Calculated properties

formula, symmetry, case, functional, remark, barrier to splitting adsorbed O2 in r2SCAN [eV], energy of O2's fragments side by side in r2SCAN [eV]
CuPdV₃, I4mm, (001) slab, r²SCAN, "on the Pd side of (001), next to Pd and V", 0.08, -4.29